First-principles data

When C4 Ta3 Ti1 in Pm$\bar{3}$m, #221 (partner: Zn(0001)) is calculated with a learned potential, on a structure that it relaxed and DFT didn't, the work of adhesion to Zn(0001) from a machine-learning potential (structure relaxed with the potential, not with DFT) is 1.46 J/m2 and the W$_{ad}$/W$_{coh}$ with Zn(0001) (MLIP energies and geometry, not DFT-relaxed) is 1.212.